Al3Pt2 (space group P-3m1) was studied in MVS, where its density of states N(E) averaged over approximately EF ± 0.4 eV equals 0.180 states/eV per atom.
Within HSE06 hybrid DFT, the point defect Cu_{As}^{×} (site 1 of 3) in CuPt3Ca2As4 (space group P-4m2) (30-atom cell) is found to have a density of states N(E) averaged over approximately EF ± 0.4 eV of 0.317 states/eV per atom.